First-principles data

MnCrGa (Fmm2) was studied in TPSS (remark: doubtful: it includes the strain energy of another functional's geometry), where its ΔE$_{mix}$ vs. I4/mmm Mn$_{2}$Ga and I4/mmm Cr$_{2}$Ga equals -27.06 meV/atom. the Mn-Cr-Ga compound MnCr$_{3}$Ga$_{2}$ (Amm2) was studied in TPSS (remark: doubtful: it includes the strain energy of another functional's geometry), where its ΔE$_{mix}$ vs. I4/mmm Mn$_{2}$Ga and I4/mmm Cr$_{2}$Ga equals -13.11 meV/atom.